DFT results

compound & symmetry & system & functional & mean screening shift of Al 2p3/2 [eV] \\
\hline
Hf2Al3C4 & P63/mmc & element: Al & r2SCAN & 0.91 \\